monoclinic YAl3N4 (space group Cm)
functional: r²SCANh
static relative permittivity: 10.1

cubic Ti2ReTc (space group Fm-3m)
functional: DFT-r2SCAN
volume per atom: 14.9 A^3/atom